Mg3Pt2Ga4 (space group C2/m) by r²SCAN -> energy of formation -0.6 eV/atom
RbFeBP2O8(OH) (space group P21/c) by r²SCAN+U -> field gradient Vzz (Rb) -2.64 ×10²¹ V/m², field gradient's asymmetry (Rb) 0.98, quadrupole coupling size (Rb) 8.51 MHz, highest NQR line (Rb) 4.89 MHz, field gradient Vzz (Fe) 2.16 ×10²¹ V/m², field gradient's asymmetry (Fe) 0.99
PdV2Te4 (space group I41/amd) by r²SCAN+rVV10 -> sizes of spin moments (with spin-orbit coupling, V) 2.02 μB
Pu2AsS (space group R-3m) by r²SCAN -> band centre from the Fermi level (filled shells, As 4p) -2.40 eV, electrons per atom (filled shells, S 3p) 4.3, band centre from the Fermi level (filled shells, S 3p) -4.36 eV